Simulation summary

1. SrRu$_2$S$_6$ [P$\bar{3}$1m]: DFT-HSE06 calculated E$_g$ (direct) 1.343 eV
2. RhSnTe [P2$_1$/c], (010) in-plane biaxial strain of +3%, no out-of-plane cell relaxation: DFT-PBEsol (remark: doubtful: the gap is so narrow that the bands may be crossed or inverted) calculated E$_g$ (direct) 0.373 eV